Computed values

crystal	space group	functional	average interband ε₂ between 800 and 2500 nm
orthorhombic La4Sb5Sr	Immm	r2SCAN+rVV10	10
monoclinic GeLa2Pt	P2_1/m	r²SCAN	28